Calculated properties

DFT-r2SCAN predicts that Pb3Sc4O9 (R3) has an E_form of -2.79 eV/atom.